First-principles data

* Nb3Al2N (P4132), (110) surface: r2SCAN WF 4.08 eV